Computed values

At the DFT (PBEsol) level, NaAcPb2SeS3 (Imm2) shows a V/N of 26.7 Å³/atom. According to optB86b-vdW, Sn5S6 (C2/m) (remark: doubtful: the gap is so narrow that the bands may be inverted) has an electron band mass of 0.53 m₀. At the PBEsol+DMFT level, a (100) slab of Mn4NbP2 (No. 136) (slab thickness = 13.4 Å) shows a largest long-lived d-shell local moment in the paramagnetic state of 3.372 μ_B and a highest instantaneous on-site magnetic moment of the d electrons of 3.573 μ_B. At the HSE12 level, the (11-20) surface of Cd4HgS2Se3 (R3m) (6.4 Å film) shows an IP of 6.35 eV. According to r2SCAN meta-GGA, InLa2Pd2 (No. 127) has a DOS within ~0.4 eV of EF of 0.623 states/eV per atom. According to vdW-DF3-opt1, a (010) slab of Co2Ge3 (~10 Å thick, outermost Ge replaced by Si) has a workfunction of 4.75 eV. At the r2SCAN meta-GGA level, TiV2WN2 (Imm2) shows a DOS within ~0.2 eV of EF of 0.717 states/eV per atom. At the r2SCAN+rVV10 level, the (100) surface of Ni5O8 (C2/m) (13.5 Å film) (remark: not the ground state) shows an E_vac − E_CBM of 5.04 eV. According to TASK, a (11-20) slab of ordered Cd0.2Hg0.8Se0.4Te0.6 (No. 160) (slab thickness = 4.5 Å) has an E_vac − E_CBM of 3.39 eV. According to HSE06 hybrid DFT, LaYNb2O8 (I-4) (remark: doubtful) has an electron band mass of 3.02 m₀. According to r2SCAN+D3(BJ)-ATM+SOC, ordered Mg0.25Hg0.75Te (No. 160) (remark: doubtful: it includes the strain energy of another functional's geometry) has an E_form of -0.41 eV atom⁻¹. At the PET-OMat-S (machine-learned potential) level, Nb incorporated on the Ta sublattice (Nb_Ta) (site 3 of 4) in C3Ta4V2 (No. 156) (1/16 substitution) shows a substitution energy E_sub of 0.20 eV.